DFT results

Q: What does r2SCAN meta-GGA give for RuRh2 (Immm, orthorhombic)?
A: The formation energy is 0.0 eV per atom.

Q: What does r2SCAN meta-GGA give for LaV2Si2C (P4/mmm, tetragonal)?
A: The C33 is 259.5 GPa, the C44 is 113.5 GPa, the Poisson's ratio ν_H in the Hill approximation is 0.206, the aggregate compressional wave velocity V_P is 7.421 km/s, the transverse acoustic velocity v_T in polycrystalline form is 4.518 km/s and the θ_D from elastic constants is 596.6 K.

Q: What does DFT (PBEsol) give for KYSTe (R3m) (remark: without LO-TO splitting)?
A: The highest-frequency Γ mode without LO–TO splitting is 237 cm⁻¹.

Q: What does r2SCAN meta-GGA give for Mg2Zr2Cd (I4/mmm, tetragonal) (in the unit cell of Mg2Zr2Zn)?
A: The mean density of states in a window of roughly ±0.2 eV centred on E_F is 0.775 states/eV per atom.

Task: estimate the DFT (PBEsol) result for spinel ZnGa2O4 (Fd-3m).
Answer: formation energy -1.9 eV per atom

Q: What does LAK give for WNbS2TeSe (Pm, monoclinic)?
A: The mean density of states in a window of roughly ±0.4 eV centred on E_F is 0.361 states/eV per atom.

Task: estimate the rMS-RPBEl result for Cu2AgZn (P4/mmm, tetragonal).
Answer: formation energy 0.0 eV per atom

Q: What does HSEsol give for Ti4Zr4BiSb3 (Amm2)?
A: The mean density of states in a window of roughly ±0.4 eV centred on E_F is 0.619 states/eV per atom.